Calculated properties

At the r2SCAN+rVV10 level, the band of the Hf-O stretch of O bonded to Hf and Zn (mixed with the motion of the slab's own bonds; one mode per cell) at the reacting site after the step Hf-O-H* + ZnEt2 → Hf-O-ZnEt* + C2H6 (earlier: HfCl4 binds at O-H and loses Cl as HCl, then H2O replaces the grafted group's Cl with OH, releasing HCl (three times)) on α-cristobalite SiO$_{2}$(101) surface with 4.9 single silanol groups per nm² (1.6 nm² surface cell) (remark: the product may have lower forms) shows an avg. bond length (stretching bonds) of 1.962 Å and a Cartesian interatomic force constant along the bond of 17.5 eV/Å².